First-principles data

With r²SCAN+rVV10, we obtain for arsenic-antimony-tellurium-selenium glass (21 at.% As, 16 at.% Sb, 13 at.% Te and 50 at.% Se) (remark: a learned potential made the glass) a mass per unit volume of 4.99 g/cm³.
Calculations on Pb on Al's site in amorphous Zr2Al2O7 with HSE06 (remark: this method missed its lab check; a learned potential made the glass) yield a σ[ε_vert(+1→0) − E_VBM] over sites of 0.40 eV, a σ[ε_vert(0→+1) − E_VBM] over sites of 0.37 eV, a σ[ε_vert(0→-1) − E_VBM] over sites of 0.45 eV and a σ[ε_vert(-1→0) − E_VBM] over sites of 0.31 eV.
With r²SCAN with HSE06's shift, we obtain for Ta17.3Al9.3Ti5.4O68 glass (remark: a learned potential made the glass) a calculated Tauc optical gap of 4.495 eV and a RI at 633 nm of 2.027.
With r²SCAN+rVV10, we obtain for BC:H glass (11 at.% B, 49 at.% C and 40 at.% H, 1.410 g/cc) (remark: a learned potential made the glass; this method failed its lab check; its conductivities tend to be low) a thermal conductivity at 300 K from Allen-Feldman theory of 0.696 W m⁻¹ K⁻¹ and a thermal diffusivity α at 300 K of 0.431 mm²/s.